DFT results

With B2GP-PLYP-D3(BJ)//ωB97X-D3(BJ), we obtain for the gas-phase dissociative electron attachment e⁻ + Ta(NMe2)2 → Ta(NMe2)⁻ + NMe2 (remark: not checked against measurements) a 0 K thermochemical limit for the reaction of 4.00 eV.
Calculations on the gas-phase dissociative electron attachment e⁻ + NEt2 → CH3CHNCH2CH3 + H⁻ (parent molecule: diethylaminyl radical) with ωB97M-V//ωB97X-D3(BJ) (remark: not checked against measurements) yield a 0 K thermochemical limit for the reaction of 0.51 eV.
Calculations on the gas-phase ion-pair formation e⁻ + V(OMe)4 → V(OMe)3⁺ + OCH3⁻ + e⁻ with PBE0-D3(BJ)//ωB97X-D3(BJ) (remark: not checked against measurements) yield a 0 K thermochemical limit for the reaction of 8.57 eV.
Calculations on the dissociative attachment process e + SiClI$_{2}$ → I⁻ + SiClI in the gas phase with CCSD(T)//ωB97X-D3(BJ) (remark: not checked against measurements) yield a 0 K thermochemical limit for the reaction of -1.55 eV.